Computed values

r2SCAN meta-GGA predicts that a (101̄0)-oriented surface of Y₃GaN₂ in P6₃/mmc (remark: on (10−10), nearest to Y) has a transition-state energy for splitting H2 in r2SCAN of 0.00 eV. HSE06 hybrid DFT predicts that MgCd₂ZnO₄ in Imma has a calculated band gap of 1.96 eV. r2SCAN+rVV10 gives Ag₈Hg₃Sn₄NbSe₁₆ in P1 a density of 6.30 g/cm³, an energy above competing phases of 88 meV/atom and a cohesive energy of 3.12 eV/atom. HSE06 hybrid DFT predicts that Sc₇W₁₂TcO₄₈ in P1 has a calculated band gap of 1.74 eV. r2SCAN with the RPA's correction predicts that a neutral vacant N site in HfZrN in P3m1 has an energy of a vacancy of N with the RPA's correction of 3.83 eV. r2SCAN meta-GGA gives HfNiRh2 in P4/mmm a net moment of 0.24 μB/atom. r2SCAN+rVV10 gives LiZn₂GaS₄ in I4̄2m an energy of formation of -1.08 eV/atom. r2SCAN meta-GGA predicts that ErRh6Ge4 in P-6m2 has a density of 10.61 g/cm³, an energy above competing phases of -36 meV/atom and a states at Fermi level of 0.34 per eV per atom. DD-RSH-CAM predicts that scandium borate (ScBO₃) in C2/c has a calculated band gap of 8.09 eV. r2SCAN meta-GGA predicts that Heusler Ni₂ZrIn in Fm3̄m has an energy of formation of -0.44 eV/atom. r2SCAN+rVV10 predicts that Sc₁₁Ge₁₀ in I4/mmm has a calculated band gap of 0.00 eV. r2SCAN+rVV10 predicts that BaTbAgS₃ in C2/m (remark: 4f moments left out) has a net moment of 0.00 μB/atom. r2SCAN+rVV10 predicts that defect chalcopyrite HgGa2Te4 in I-4 has a shear modulus of 19 GPa and a Young's modulus of 47 GPa. r2SCAN meta-GGA gives Sc₂Hf₃N₄ in C2/m a volume of 12.8 Å³/atom. r2SCAN+rVV10 gives Pt₅Au₄ in P3̄m1 a density of 20.26 g/cm³, an energy above competing phases of 20 meV/atom, a cohesive energy of 5.01 eV/atom and a states at Fermi level of 0.93 per eV per atom. r2SCAN+rVV10 predicts that AgMgF3 in Pnma has a density of 5.38 g/cm³, an energy above competing phases of -12 meV/atom and a cohesive energy of 4.33 eV/atom.